Computed values

Formula	Space group	System	Functional	Electric quadrupole interaction constant eQV_zz/h of O-17 [MHz]	net unpaired spin inside the atomic Voronoi polyhedron [electrons]
rutile TiO$_2$	P4$_2$/mnm, No. 136	Pt$_\text{Ti}$ defect, charge +2, spin 1, about C1 symmetry, nucleus: O with 3 Ti at 1.96 to 1.97 Å, 2.76 Å from the atom with the most spin, mean of 3 alike	r2SCAN on HSE06 geometries	1.42	0.028
baddeleyite (ZrO$_2$)	-	Ta$_\text{Zr}$-Cl$_\text{O}$ pair, charge 0, spin 1, on the O site with 3 Zr at a mean 2.09 Å, about C1 symmetry, nucleus: O with 3 Zr at 2.14 to 2.29 Å and 1 Ta at 2.22 Å, 2.22 Å from the atom with the most spin	r2SCAN on HSE06 geometries	-1.70	0.063